{"compound": "monoclinic BaAgCrTe3", "space_group": "P2_1/m", "method": "PBEsol", "a-axis length [angstrom]": 8.075, "unit cell dimension b [angstrom]": 4.274, "c-axis length [angstrom]": 9.993, "density [g/cm3]": 6.853, "average nearest-neighbor distance [angstrom]": 2.859, "interaxial angle β in the conventional cell [°]": 107.2}
{"compound": "rhombohedral Li2TaBiO6", "space_group": "R3", "system": "Hf_{Ta}, sublattice concentration 1/7", "method": "r2SCAN", "a-axis length [angstrom]": 5.220, "c-axis length [angstrom]": 14.06, "avg. dopant–NN distance (6 neighbors) [angstrom]": 2.071, "change in average atomic volume [%]": 0.693}
{"compound": "ScHfRhZn", "space_group": "F-43m", "method": "r2SCAN", "a-axis length [angstrom]": 6.546}
{"compound": "triclinic Ga5Al2As2Sb5", "space_group": "P1", "system": "P_{Sb} (site 1 of 5), sublattice concentration 1/10", "method": "r2SCAN", "a-axis length [angstrom]": 4.225, "unit cell dimension b [angstrom]": 5.934, "c-axis length [angstrom]": 15.24, "avg. dopant–NN distance (4 neighbors) [angstrom]": 2.423, "change in average atomic volume [%]": -2.464}
{"compound": "monoclinic In2Ga2S3Se3", "space_group": "C2", "method": "r2SCAN", "a-axis length [angstrom]": 11.37, "unit cell dimension b [angstrom]": 6.566, "c-axis length [angstrom]": 7.034}
{"compound": "Au3In4Sb2", "space_group": "Immm", "method": "r2SCAN", "a-axis length [angstrom]": 4.689, "unit cell dimension b [angstrom]": 4.726, "c-axis length [angstrom]": 20.05, "density [g/cm3]": 9.669, "average nearest-neighbor distance [angstrom]": 2.861, "minimum atomic pair distance r_min [angstrom]": 2.827}
{"compound": "triclinic CuPbF6", "space_group": "P-1", "method": "r2SCAN", "a-axis length [angstrom]": 5.088, "unit cell dimension b [angstrom]": 5.118, "c-axis length [angstrom]": 5.525}
{"compound": "tetragonal MgLaSi2", "space_group": "I4_1/amd", "system": "Zr_{La}, sublattice concentration 1/8", "method": "PBEsol", "a-axis length [angstrom]": 4.238, "c-axis length [angstrom]": 36.64, "avg. dopant–NN distance (14 neighbors) [angstrom]": 3.283, "change in average atomic volume [%]": -2.041}
{"compound": "monoclinic Ba3In2P4", "space_group": "C2/c", "method": "HSE06", "a-axis length [angstrom]": 14.04, "unit cell dimension b [angstrom]": 10.88, "c-axis length [angstrom]": 7.119}
{"compound": "monoclinic SrGeBr4", "space_group": "C2", "system": "Li_{Ge}, sublattice concentration 1/6", "method": "r2SCAN+rVV10", "a-axis length [angstrom]": 12.37, "unit cell dimension b [angstrom]": 4.464, "c-axis length [angstrom]": 7.344, "avg. dopant–NN distance (6 neighbors) [angstrom]": 2.961, "change in average atomic volume [%]": -1.429}
{"compound": "tetragonal ScZn2Ge", "space_group": "P4/mmm", "method": "r2SCAN", "a-axis length [angstrom]": 3.943, "c-axis length [angstrom]": 4.202}
{"compound": "ZrTiTe4", "space_group": "P2/m", "system": "Li substituting for Ti, 1 in 4", "method": "r2SCAN+rVV10", "a-axis length [angstrom]": 6.564, "unit cell dimension b [angstrom]": 3.924, "c-axis length [angstrom]": 6.770, "avg. dopant–NN distance (6 neighbors) [angstrom]": 2.917, "change in average atomic volume [%]": -0.051}
{"compound": "rhombohedral Pb2O3", "space_group": "R-3", "system": "Ge_{Pb} (6-fold site), sublattice concentration 1/16", "method": "PBEsol", "a-axis length [angstrom]": 5.676, "c-axis length [angstrom]": 17.74, "avg. dopant–NN distance (6 neighbors) [angstrom]": 1.937, "change in average atomic volume [%]": -1.369}
{"compound": "orthorhombic Mg2La3Au3Sn", "space_group": "Amm2", "method": "r2SCAN", "a-axis length [angstrom]": 4.360, "unit cell dimension b [angstrom]": 13.25, "c-axis length [angstrom]": 7.891, "density [g/cm3]": 8.556, "average nearest-neighbor distance [angstrom]": 2.967, "minimum atomic pair distance r_min [angstrom]": 2.787}
{"compound": "hexagonal FrCdCl3", "space_group": "P6_3/mmc", "system": "S_{Cl}, sublattice concentration 1/18", "method": "r2SCAN", "a-axis length [angstrom]": 7.484, "c-axis length [angstrom]": 6.509, "avg. dopant–NN distance (2 neighbors) [angstrom]": 2.613, "change in average atomic volume [%]": 0.432}
{"compound": "cubic Sc6ZrS8", "space_group": "Fm-3m", "system": "Se_{S} (6-fold site), sublattice concentration 1/32", "method": "r2SCAN", "a-axis length [angstrom]": 10.40, "avg. dopant–NN distance (6 neighbors) [angstrom]": 2.694, "change in average atomic volume [%]": 0.630}
{"compound": "GdAuCu4", "space_group": "F-43m", "system": "Fe substituting for Cu, 1 in 16", "method": "PBEsol", "a-axis length [angstrom]": 7.042, "avg. dopant–NN distance (6 neighbors) [angstrom]": 2.480, "change in average atomic volume [%]": 0.110}
{"compound": "orthorhombic AgMnTiS4", "space_group": "Imma", "system": "Zr_{Ti}, sublattice concentration 1/4", "method": "PBEsol", "a-axis length [angstrom]": 7.146, "unit cell dimension b [angstrom]": 7.210, "c-axis length [angstrom]": 10.10, "avg. dopant–NN distance (6 neighbors) [angstrom]": 2.543, "change in average atomic volume [%]": 1.819}
{"compound": "SrAlSiN3", "space_group": "P21", "system": "S substituting for N (next to 1 Al and 2 Si), 1 in 24", "method": "r2SCAN", "a-axis length [angstrom]": 5.773, "unit cell dimension b [angstrom]": 5.216, "c-axis length [angstrom]": 5.738, "avg. dopant–NN distance (3 neighbors) [angstrom]": 2.221, "change in average atomic volume [%]": 2.676}
{"compound": "L12 TaCo3", "space_group": "Pm-3m", "system": "In substituting for Co, 1 in 24", "method": "PBEsol", "a-axis length [angstrom]": 3.621, "avg. dopant–NN distance (12 neighbors) [angstrom]": 2.645, "change in average atomic volume [%]": 2.634}
{"compound": "tetragonal LaBiO2Te", "space_group": "I4mm", "method": "HSE06", "a-axis length [angstrom]": 4.049, "c-axis length [angstrom]": 12.87, "density [g/cm3]": 7.986, "average nearest-neighbor distance [angstrom]": 2.561, "minimum atomic pair distance r_min [angstrom]": 2.315}
{"compound": "Cu9Al2Ge", "space_group": "P4/mmm", "system": "In substituting for Ge, 1 in 4", "method": "r2SCAN", "a-axis length [angstrom]": 3.685, "c-axis length [angstrom]": 10.85, "avg. dopant–NN distance (12 neighbors) [angstrom]": 2.659, "change in average atomic volume [%]": 1.043}
{"compound": "ZrTaAlC", "space_group": "P63mc", "system": "O substituting for C, 12.5% O", "method": "r2SCAN", "a-axis length [angstrom]": 3.165, "c-axis length [angstrom]": 14.31, "avg. dopant–NN distance (6 neighbors) [angstrom]": 2.266, "change in average atomic volume [%]": -0.729}
{"compound": "trigonal ordered AlP0.75As0.25", "space_group": "P3m1", "system": "Si_{As}, sublattice concentration 1/4", "method": "r2SCAN", "a-axis length [angstrom]": 3.886, "c-axis length [angstrom]": 12.90, "avg. dopant–NN distance (4 neighbors) [angstrom]": 2.432, "change in average atomic volume [%]": 0.064}
{"compound": "Sc3ZnGa2", "space_group": "P4/mmm", "system": "Hg substituting for Ga, 1 in 8", "method": "r2SCAN", "a-axis length [angstrom]": 3.329, "c-axis length [angstrom]": 10.19, "avg. dopant–NN distance (8 neighbors) [angstrom]": 2.960, "change in average atomic volume [%]": 1.466}
{"compound": "NaCa2TlI6", "space_group": "Amm2", "method": "r2SCAN", "a-axis length [angstrom]": 11.60, "unit cell dimension b [angstrom]": 4.520, "c-axis length [angstrom]": 14.92}
{"compound": "trigonal Os3As2", "space_group": "P-3m1", "method": "r2SCAN", "a-axis length [angstrom]": 4.011, "c-axis length [angstrom]": 5.564, "density [g/cm3]": 15.44, "average nearest-neighbor distance [angstrom]": 2.445, "mean Os–neighbor distance (4 nearest neighbors) [angstrom]": 2.485}
{"compound": "MgZr9In2", "space_group": "P4/mmm", "method": "r2SCAN", "a-axis length [angstrom]": 4.472, "c-axis length [angstrom]": 13.40}
{"compound": "orthorhombic AgCu2GaS4", "space_group": "Fmm2", "method": "PBEsol", "a-axis length [angstrom]": 7.607, "unit cell dimension b [angstrom]": 7.608, "c-axis length [angstrom]": 10.38, "density [g/cm3]": 4.787, "average nearest-neighbor distance [angstrom]": 2.277, "mean Ag–neighbor distance (4 nearest neighbors) [angstrom]": 2.438}
{"compound": "monoclinic Hf3Zr3CN3", "space_group": "Cm", "method": "r2SCAN", "a-axis length [angstrom]": 5.635, "unit cell dimension b [angstrom]": 3.253, "c-axis length [angstrom]": 15.85}
{"compound": "Na3LuCl6", "space_group": "R3", "method": "r2SCAN", "a-axis length [angstrom]": 6.898, "c-axis length [angstrom]": 18.57}
{"compound": "orthorhombic YRh2Ga2", "space_group": "Cmme", "system": "Al_{Ga} (4-fold site), sublattice concentration 1/12", "method": "r2SCAN", "a-axis length [angstrom]": 5.985, "unit cell dimension b [angstrom]": 5.985, "c-axis length [angstrom]": 9.900, "avg. dopant–NN distance (4 neighbors) [angstrom]": 2.456, "change in average atomic volume [%]": -0.047}